First-principles data

| Crystal | Symmetry | Theory | Energy of formation [eV per atom] |
|---|---|---|---|
| CuIn4Ni | I422, no. 97 | PBEsol | -0.08 |